formula	space group	system	theory	remark	result
zinc-blende ZnTe	-	Cr hopping between interstitial positions, 1+ charge state, unpaired electrons: 5	RPA+ on r²SCAN's orbitals	this method missed its lab check	ΔE_m for three-dimensional migration 0.29 eV
KI	-	K migration by the vacancy mechanism, rock-salt, charge -1	RPA+ on HSE06's orbitals	-	migration barrier for the shortest hop (5.02 Å) 0.62 eV
r-TiAl2	-	Al vacancy hopping, path: the easiest	r²SCAN on a learned potential's paths	-	activation barrier for hopping 1.06 eV
TiN	Fm-3m	Zr migration by the vacancy mechanism, rock-salt, on Ti's site, paired with a vacancy of Ti	r2SCAN	-	ΔE_m for 3D migration 4.48 eV; highest saddle-point energy for solute jumps 4.48 eV
rock-salt MgO	-	Sn hopping between interstitial positions, 2+ charge state	HSE06	-	ΔE_m for 3D migration 1.76 eV
InGaAs2	-	Be migration by the interstitial mechanism, ordered zinc-blende, charge +2	RPA+ on HSE06's orbitals	The program warned of gap_may_close	(0 0 1) in-plane migration barrier 0.96 eV
fluorite-type CaF2	-	Li hopping between interstitial positions, 1+ charge state	r2SCAN	this method missed its lab check	ΔE_m for three-dimensional migration 1.20 eV
zinc-blende ZnS	-	diffusion of S-site Se via S vacancies, neutral charge state	HSE06	The r2SCAN search in 64 sites also met a path whose top is at only about 2.9 eV; The lowest form's or the saddle's largest moves, in the smaller cell and then in HSE06, add up to over 0.8 Å, so HSE06's value is less sure	ΔE_m for 3D migration 3.29 eV; highest saddle-point energy for solute jumps 2.82 eV
zinc-blende InP	-	B hopping between interstitial positions, 1+ charge state	r2SCAN	-	ΔE_m for 3D migration 0.77 eV
wurtzite GaN	-	diffusion of Ga-site Ti via Ga vacancies, 2- charge state	RPA+ on HSE06's orbitals	this method missed its lab check	(0 0 1) in-plane migration barrier 2.35 eV
polar orthorhombic HfO2	-	Au hopping between interstitial positions, 1- charge state	HSE06	In r2SCAN a form with the displaced host atom further from the guest, or the host further rearranged, lies up to 0.1 eV below the lowest compact form; this method missed its lab check	migration energy barrier in the [0 0 1] direction 1.30 eV
monoclinic ordered Mg0.75Zn0.25O	Cm, monoclinic	Mg hopping between interstitial positions, ion charge: 2, path: the easiest	HSE06 on a learned potential's paths	-	activation barrier for hopping 0.73 eV
Al2O3	R-3c	Mg migration by the vacancy mechanism, corundum, on Al's site, paired with a vacancy of Al, charge -4	r2SCAN	1 of the search's elastic bands or relaxations gave no result, which could hide a lower path; The guest and the vacancy have formal charges of one sign, so they may repel, and be kept together only by the definition	energy barrier for migration within the (0 0 1) plane 2.53 eV; highest saddle-point energy for solute jumps 2.45 eV; upper bound on the 3D migration barrier 2.59 eV
β-Ga2O3	-	Sn hopping between interstitial positions, 4+ charge state	RPA+ on HSE06's orbitals	r2SCAN's barrier changed by +0.36 eV from the smaller supercell to the larger, so it may not be converged in the cell's size; In r2SCAN a form with the displaced host atom further from the guest, or the host further rearranged, lies up to 0.5 eV below the lowest compact form; r2SCAN's value in the smaller cell, where this and the later corrections are taken, differs from the larger cell's by 0.36 eV; this method missed its lab check	migration energy barrier in the [0 0 1] direction 1.12 eV
wurtzite ZnO	-	diffusion of Zn-site Si via Zn vacancies, neutral charge state	CCSD(T) embedded in RPA+	this method missed its lab check	(0 0 1) in-plane migration barrier 2.67 eV
bixbyite In2O3	-	Si hopping between interstitial positions, 4+ charge state	HSE06	-	ΔE_m for 3D migration 2.52 eV